Calculated properties

Within r²SCAN, Lu2PdSi3 (lutetium palladium silicide) (Pmma) is found to have a shear modulus μ of 68 GPa and a Young's modulus of 170 GPa.

Within the Bethe-Salpeter equation for an X-ray absorption spectrum (on r2SCAN's bands), NH3OF4 (P1) is found to have a BSE-calculated cross-section σ at the first peak of the oxygen K-edge NEXAFS spectrum of 9.56 Mb.

Within r2SCAN with independent particles and HSE06's gap, at 589 nm, Mg3Te2Se2 (P21/c) (gap: HSE06, wavelength: 589, thickness: 500) is found to have a real part of the refractive index at 589 nm (provided the direct gap exceeds the photon energy) of 2.58 and a Δn at 589 nm (for hν < direct E_g) of 0.212.

Ac2PbSe (actinium lead selenide) (R-3m) was studied in r2SCAN+rVV10, where its formation energy equals -1.47 eV atom⁻¹.